DFT results

DFT (r2SCAN) gives BaPtGe3 (space group I4mm) a net magnetic moment μ of 0.00 μ_B/atom.
DFT (r2SCAN) predicts that Ag2ZnIn2S5 (space group I-42d) has a net magnetic moment μ of 0.00 μ_B/atom.
r2SCANh predicts that Sn7WO16 (space group Immm) (remark: the magnetic order is undecided) has a net magnetic moment μ of 0.00 μ_B/atom.
DFT (r2SCAN) predicts that Lu2AuZn (space group Fm-3m) has a net magnetic moment μ of 0.00 μ_B/atom.
DFT (r2SCAN) predicts that Ti7W(CO3)16 (space group P-1) has a net magnetic moment μ of 0.00 μ_B/atom.
DFT (r2SCAN) predicts that Zr3Ga2 (space group P4/mbm) has a net magnetic moment μ of 0.00 μ_B/atom.
DFT (r2SCAN) gives Hf2Sb3Te (space group Pnnm) a net magnetic moment μ of 0.00 μ_B/atom.
r2SCAN+rVV10 predicts that Ca2Pd2In (space group C2/c) has a net magnetic moment μ of 0.00 μ_B/atom.
DFT (r2SCAN) gives IrB2 (space group Pmmn) a net magnetic moment μ of 0.00 μ_B/atom.
hybrid DFT (HSE06) predicts that Ni16InTi7O32 (space group P-43m) (remark: the magnetic order is undecided) has a net magnetic moment μ of 0.27 μ_B/atom.
rev-vdW-DF2 gives Sb7(AsF6)F34 (space group P-1) a net magnetic moment μ of 0.00 μ_B/atom.
hybrid DFT (HSE06) predicts that Zn3BeO4 (space group Pmn2_1) has a net magnetic moment μ of 0.00 μ_B/atom.
PBE0 gives Ca3La2Ag3ScF18 (space group P3) a net magnetic moment μ of 0.00 μ_B/atom.
r2SCAN+rVV10 gives BaPd2Cd3 (space group P6/mmm) a net magnetic moment μ of 0.00 μ_B/atom.
r2SCAN+rVV10 gives KLi6TaO6 (space group R-3m) a net magnetic moment μ of 0.00 μ_B/atom.
hybrid DFT (HSE06) gives β-Ga2O3 (space group C2/m) a net magnetic moment μ of 0.00 μ_B/atom.
HSE06+D3 predicts that Cu2MgP2S6 (space group R3) has a net magnetic moment μ of 0.00 μ_B/atom.
DFT (r2SCAN) gives Cd2ZnTe3 (space group Cc) a net magnetic moment μ of 0.00 μ_B/atom.
r2SCAN+rVV10 predicts that Sc3RuC4 (space group Immm) has a net magnetic moment μ of 0.00 μ_B/atom.
DFT (r2SCAN) predicts that KLiF2 (space group P4/nmm) has a net magnetic moment μ of 0.00 μ_B/atom.
DFT (r2SCAN) gives BaCdGeTe4 (space group Ama2) a net magnetic moment μ of 0.00 μ_B/atom.
DFT (r2SCAN) gives CaCu2SnSe4 (space group I-4) a net magnetic moment μ of 0.00 μ_B/atom.
r2SCAN+rVV10 gives Ba2MoO5 (space group Pnma) a net magnetic moment μ of 0.00 μ_B/atom.
DFT (r2SCAN) gives Pr7AlNb8O32 (space group C2) (remark: 4f moments left out) a net magnetic moment μ of 0.00 μ_B/atom.